reaction 2 Al(CH3)3(g) + MoO2F2(g) → Mo(s) + 2 AlF(g) + 2 CO(g) + 3 H2(g) + 4 CH3(g) / r2SCAN+rVV10//rev-vdW-DF2 (remark: this method missed its lab check, putting depositions too far uphill) / reaction energy from total electronic energies 12.31 eV / Gibbs free energy of reaction at 200 °C and 1 bar partial pressure of each gas 6.39 eV / Gibbs free energy of reaction at 300 °C and 1 bar partial pressure of each gas 5.36 eV / Gibbs free energy of reaction at 400 °C and 1 bar partial pressure of each gas 4.33 eV